DFT results

## Ba2Sr2TiGeS8 (Pm, No. 6)
r2SCAN results
ΔE_f: -1.90 eV/atom